DFT results

* monoclinic Sc(TeO3)(OH) in P21/m: vdW-DF-cx density 4.30 g/cm³, energy above competing phases 43 meV/atom
* cubic KFeO2 in P213: DFT (PBEsol) density 3.24 g/cm³, energy above competing phases 24 meV/atom
* V4CoNi3Cu4 in P-1: r2SCAN meta-GGA density 8.21 g/cm³, energy above competing phases 61 meV/atom, cohesive energy 4.48 eV/atom, states at Fermi level 0.70 per eV per atom
* monoclinic Hf2TiSnO8 in P2: r2SCAN+rVV10 density 7.84 g/cm³, energy above competing phases 39 meV/atom, cohesive energy 6.94 eV/atom
* Hf5In3 in P63/mcm: r2SCAN meta-GGA density 11.62 g/cm³, energy above competing phases 35 meV/atom, cohesive energy 5.07 eV/atom, states at Fermi level 0.87 per eV per atom
* rhombohedral RbSc7Ta2B16O2 in R-3m: r2SCAN+rVV10 density 5.55 g/cm³, energy above competing phases 75 meV/atom, cohesive energy 6.67 eV/atom, states at Fermi level 0.26 per eV per atom
* tetragonal Ag2BeSnO4 in I-4: r2SCAN+rVV10 density 6.63 g/cm³, energy above competing phases 185 meV/atom, cohesive energy 4.50 eV/atom
* tetragonal Co5Rh16Ge7 in P4/mmm: r2SCAN meta-GGA density 10.27 g/cm³, energy above competing phases 53 meV/atom, cohesive energy 5.23 eV/atom, states at Fermi level 0.40 per eV per atom
* BaPt4CdB2 in I-42m: r2SCAN meta-GGA density 10.66 g/cm³, energy above competing phases 11 meV/atom, cohesive energy 5.34 eV/atom, states at Fermi level 0.17 per eV per atom
* orthorhombic Sr3PbMn4O10 in Pmn21: r2SCAN+U density 6.15 g/cm³
* triclinic In7Re(BO3)8 in P-1: r2SCAN meta-GGA density 5.83 g/cm³, energy above competing phases 53 meV/atom, cohesive energy 5.75 eV/atom
* tetragonal KSr3N6 in P4/nmm: r2SCAN+rVV10 density 3.36 g/cm³, energy above competing phases 42 meV/atom, cohesive energy 4.17 eV/atom, states at Fermi level 0.30 per eV per atom